Computed values

r²SCAN+rVV10//rev-vdW-DF2 run on Al(CH3)3* → Al(CH3)2* + CH3* on Mo(110) precovered with 8.0 Cl atoms/nm², 1.12 nm² surface supercell (remark: the same calculation in rev-vdW-DF2 missed its lab check on clean surfaces' barriers; the saddle has no imaginary mode on a rigid slab; the layer rearranges into a higher form than its reference, and a lower one may exist) finished: reaction barrier measured from the adsorbed reactant = 0.85 eV, transition-state energy relative to the gas-phase reactant = 0.29 eV